C17H16N2O3 in P-1 by r2SCAN+rVV10 shifted to the HSE06 gap => refractive index n at 52° from [010] (λ = 589 nm) 1.68, n(589 nm) at 34° from c 1.86, refractive index for 589 nm light polarised at an angle of 32° to the a-axis 2.20
AgAlP2O7 in P21/c by r2SCAN shifted to the HSE06 gap => refractive index for 589 nm light polarised at an angle of 38° to the a-axis 1.69, refractive index nb at 589 nm 1.70, n(589 nm) at 16° from c 1.70
RbKCl2F8 in I-4 by r2SCAN shifted to the HSE06 gap => ordinary index no at 589 nm (E ⊥ c) 1.80, n (E ∥ c, λ = 589 nm) 1.37
Fr2AgCl5 in I4mm by r2SCAN+rVV10 shifted to the HSE06 gap => ordinary index no at 589 nm (E ⊥ c) 1.02, n (E ∥ c, λ = 589 nm) 1.14
C5H5N5O in P21/c by r2SCAN+rVV10 shifted to the HSE06 gap => refractive index for 589 nm light polarised at an angle of 32° to the a-axis 1.85, refractive index nb at 589 nm 1.86, n(589 nm) at 12° from c 1.93
C10H15ClN4OSZn in P-1 by r2SCAN+rVV10 shifted to the HSE06 gap => refractive index for 589 nm light polarised at an angle of 26° to the a-axis 1.62, n(589 nm) at 28° from c 1.93, refractive index n at 41° from [010] (λ = 589 nm) 2.54
RbCeGaS4 in P21/m by r2SCAN+rVV10 shifted to the HSE06 gap => n(589 nm) nearly ⊥ ab 2.74, refractive index nb at 589 nm 3.24, refractive index for 589 nm light polarised at an angle of 9° to the a-axis 3.13
GaAl2Sb3 in Cc by r2SCAN+rVV10 shifted to the HSE06 gap => refractive index nb at 589 nm 4.05, refractive index for 589 nm light polarised at an angle of 33° to the a-axis 4.06, n(589 nm) at 53° from c 4.10